- dried amorphous SiO2, with strained, exposed Si and 1.4 free OH per nm², Ta atom (bonded to 5 Cl, and to O of the surface) of intact adsorbed TaCl5, coverage 0.69 per nm²: r2SCAN ΔSCF on r2SCAN+rVV10 geometries (remark: its lab check passed, but had no case like this; one small patch, and a learned potential made the glass; the surface is metastable, as it has a lower form; its calibration, in a metal, may not carry over; at best metastable, as a reacted form is lower; a bond of the surface opens; less sure for a transition metal in a compound) binding energy E_b of the tantalum 4f7/2 level with respect to the vacuum level of the surface without adsorbates (calibrated to one measured line) 31.53 eV
- bare cubic TaN(100), distorted, surface Ta atom (bonded to 5 N, and to In of the adsorbate; 0.6 Å below the adsorbate-free surface's top heavy atom) beside reacted InMe3 (split into CH3In (on Ta) and 2 × CH3 (on Ta)), coverage 0.65 per nm²: RPBE ΔSCF on r2SCAN+rVV10 geometries (remark: its lab check passed, but had no case like this; the thin slab distorts; the surface is metastable, as it has a lower form; the slab is probably too thin, so it may be 0.4 eV off; its calibration, in a metal, may not carry over; other products may be lower) binding energy of the Ta 4f7/2 photoemission line (zero at the Fermi level, calibrated using one measured line) 23.63 eV
- adsorbate-free Ta(110), surface Ta atom (bonded to 10 Ta, and to S of the adsorbate; level with the adsorbate-free surface's top heavy atom; one of 3 alike) beside reacted EtSH (split into C2H5S (on Ta) and H (on Ta)), adsorbate coverage of 0.81 per nm²: r2SCAN ΔSCF on r2SCAN+rVV10 geometries (remark: its lab check passed, but had no case like this; other products may be lower) binding energy of the Ta 4f7/2 photoemission line (zero at the Fermi level, calibrated using one measured line) 21.97 eV, ΔBE(Ta 4f7/2) vs. the substrate peak 0.41 eV, initial-state contribution to the Ta 4f7/2 core-level shift relative to the substrate peak 0.46 eV, Ta 4f7/2 core-level shift from the substrate line (final-state part only) -0.05 eV
- amorphous HfO2 surface with OH at an areal density of 6.7 nm⁻², Ta atom (bonded to 5 Cl, and to O of the surface) of intact adsorbed TaCl5, adsorbate coverage of 0.84 per nm²: PBEsol ΔSCF on r2SCAN+rVV10 geometries (remark: its lab check passed, but had no case like this; one small patch, and a learned potential made the glass; its calibration, in a metal, may not carry over; a bond of the surface opens; less sure for a transition metal in a compound) binding energy E_b of the tantalum 4f7/2 level with respect to the vacuum level of the surface without adsorbates (calibrated to one measured line) 30.55 eV
- Si(100)-(2×1), with one H on each dimer atom, Ta atom (bonded to 5 F and H) of intact adsorbed TaF5, coverage 0.85 per nm²: r2SCAN ΔSCF on r2SCAN+rVV10 geometries (remark: its lab check passed, but had no case like this; its calibration, in a metal, may not carry over; less sure, as electrons probably drifted into a level that the hole pulls down; less sure for a transition metal in a compound) binding energy E_b of the tantalum 4f7/2 level with respect to the vacuum level of the surface without adsorbates (calibrated to one measured line) 33.26 eV